Calculated properties

- clean Mo(110) surface, surface Mo atom (bonded to 10 Mo, and to C of the adsorbate; 0.1 Å above the adsorbate-free surface's top heavy atom) beside intact adsorbed CF3, coverage 0.89 per nm²: RPBE ΔSCF on r²SCAN+rVV10 geometries (remark: its lab check passed, but had no case like this) Mo 3d5/2 binding energy (referenced to the Fermi level, calibrated to one measured line) 227.63 eV, Mo 3d5/2 binding energy shift relative to the substrate peak -0.27 eV